DFT results

We ran GGA-PBEsol on the fcc Cu Σ5(001) twist GB with Ti solute (on Cu sites, solute coverage 1.56 atoms/nm²) (remark: the functionals differ on the solute's moment) and found that its magnetic moment of the Ti solute is 0.00 μ_B.